Simulation summary

formula & space group & functional & total magnetic moment per atom [μB/atom] \\
\hline
CsFe2F7 & P4/mmm & GGA-PBE & 0.0 \\
IrVO$_{4}$ & P-42$_{1}$m & r2SCAN+rVV10 & 0.0 \\